Simulation summary

TiB4 (titanium boride) in Cmcm, No. 63
functional: DFT-PBE
incompressibility: 246 GPa

Si(TeO3)2 in P21, No. 4
functional: r2SCAN+rVV10
magnetic moment: 0.00 Bohr magnetons per atom

Tl2HgTe2 in Pbam
functional: r2SCAN+rVV10
computed band-gap energy: 0.10 eV

In2HfCl6 (indium hafnium chloride) in P21/c, No. 14
functional: r2SCAN+rVV10
elastic shear modulus: 6 GPa
elastic modulus: 15 GPa

Rb8Mn4F19 (rubidium manganese fluoride) in Pm-3m, No. 221
functional: DFT-HSE06
E_f: -2.86 eV/atom

K2Hg5Cl12 (potassium mercury chloride) in F-43m, No. 216
functional: r2SCAN+rVV10
computed band-gap energy: 1.78 eV

La2CuAuSe4 (lanthanum copper gold selenide) in P2/c, No. 13
functional: DFT-PBEsol
computed direct gap E_g^dir: 1.01 eV

YNi2O4 in I41/a
functional: DFT-r2SCAN
E_f: -2.12 eV/atom

NbO2 (niobium oxide) in P21/c, No. 14
functional: DFT-PBE
magnetic moment: 0.00 Bohr magnetons per atom

NaFeF4 (sodium iron fluoride) in P-1, No. 2
functional: DFT-PBE
E_f: -2.37 eV/atom

LaMg2Si2 (lanthanum magnesium silicide) in P4/mmm, No. 123
functional: DFT-PBE
magnetic moment: 0.00 Bohr magnetons per atom

HP2O2F3 in P-1, No. 2
functional: r2SCAN+D3
E_f: -2.00 eV/atom

CsCrCl3 (cesium chromium chloride) in P21/c, No. 14
functional: r2SCAN+rVV10
highest magnetic moment on any atom: 3.38 μ_B
μ_0M_s: 0.00 T
lowest energy among non-FM spin configurations, referenced to FM: -6 meV per magnetic atom
experiment: CsCrCl3 (phase not stated): ordered moment = 3.2 μB (for Cr, neutron diffraction)

Rb2MgSiS4 in Fddd
functional: r2SCAN+rVV10
V/N: 27.9 Å³ per atom

MnCo2B3 (manganese cobalt boride) in Pnma, No. 62
functional: DFT-r2SCAN
magnetic moment: 0.00 Bohr magnetons per atom

CuHgReO4 (copper mercury rhenium oxide) in F-43m, No. 216
functional: DFT-HSE06
computed direct gap E_g^dir: 3.22 eV

YCuTe2 (yttrium copper telluride) in P3m1, No. 156
functional: DFT-r2SCAN
E_f: -1.06 eV/atom

UTa2N2 (uranium tantalum nitride) in R-3m, No. 166
functional: DFT-r2SCAN
highest magnetic moment on any atom: 1.62 μ_B
μ_0M_s: 0.36 T
unsigned degree of spin polarisation at E_F: 35 %
lowest energy among non-FM spin configurations, referenced to FM: 131 meV per magnetic atom

K2BC3N3 in Fdd2, No. 43
functional: DFT-r2SCAN
magnetic moment: 0.00 Bohr magnetons per atom

Mn2Co4GaP (manganese cobalt gallium phosphide) in R-3m, No. 166
functional: DFT-r2SCAN
highest magnetic moment on any atom: 3.10 μ_B
μ_0M_s: 1.32 T
unsigned degree of spin polarisation at E_F: 93 %
lowest energy among non-FM spin configurations, referenced to FM: 156 meV per magnetic atom

double perovskite NaLa2IrO6
functional: DFT-r2SCAN
remark: the magnetic order is undecided
highest magnetic moment on any atom: 0.85 μ_B
μ_0M_s: 0.17 T
lowest energy among non-FM spin configurations, referenced to FM: 1 meV per magnetic atom

BaHfSb2 in R-3m
functional: DFT-HSE06
E_f: -0.90 eV/atom

AgScSe2 (silver scandium selenide) in P-3m1, No. 164
functional: r2SCAN+rVV10
magnetic moment: 0.00 Bohr magnetons per atom

Zr3V2Ir15 intermetallic in P4/mmm, No. 123
functional: DFT-PBE
V/N: 15.1 Å³ per atom

Ba2CaUO6 (barium calcium uranium oxide) in Fm-3m, No. 225
functional: r2SCAN+U
V/N: 16.5 Å³ per atom

Tl4Cr8O25 (thallium chromium oxide) in P1, No. 1
functional: r2SCAN+U
V/N: 16.0 Å³ per atom

LaLuO2F2 in P21, No. 4
functional: DFT-HSE06
V/N: 15.2 Å³ per atom

CsU2Se6 in Immm
functional: DFT-PBE
V/N: 29.6 Å³ per atom

BaAg2O2 (barium silver oxide) in I41/amd, No. 141
functional: r2SCANh
V/N: 18.5 Å³ per atom

NaAlS2 (sodium aluminum sulfide) in I-42d, No. 122
functional: DFT-r2SCAN
density: 2.10 g/cm3
formation energy ΔE_cp relative to the most competing phases: -56 meV atom⁻¹
atomization energy per atom: 4.07 eV/atom

Mn2(BO3)(CO3) in P-1, No. 2
functional: DFT-r2SCAN
highest magnetic moment on any atom: 4.15 μ_B
μ_0M_s: 0.00 T
lowest energy among non-FM spin configurations, referenced to FM: -6.6 meV per magnetic atom

VO (vanadium oxide) in Pmmn, No. 59
functional: r2SCANh
magnetic moment: 0.00 Bohr magnetons per atom